DFT results

When a sheet of ordered As2Se1.5S1.5 is calculated with DFT (PBE), the enthalpy of mixing from the two-dimensional end members As2Se3 and As2S3 of the same structure type is 2.076 meV/atom.